We ran MS-B86bl on YScAu$_2$Ge$_2$ (yttrium scandium gold germanide) (space group P3m1, #156) (biaxial ε$_∥$ = -0.8%, (0001) plane) (remark: doubtful: the average over energy may be far from the value at the Fermi level itself, and can even change the other way) and found that its N(E) within ~0.2 eV of E$_F$ is 0.344 states/eV per atom. When Ca2Fe4B4ON (space group Cmmm) is calculated with PET-OMat-S (machine-learned potential) (remark: without LO-TO splitting), the highest Γ-point phonon frequency is 1287 cm-1.